DFT results

Crystal & Symmetry & System & Functional & Result \\
\hline
GaIn₃Cd₂S₈ & C2 & - & r2SCAN+D3(BJ) & effective mass of electrons 0.22 mₑ \\
Ni2B & I4/mcm & (101) surface, 8.1 Å film & PBE+rVV10L & density of states N(E) averaged over approximately EF ± 0.2 eV 0.636 states/eV per atom \\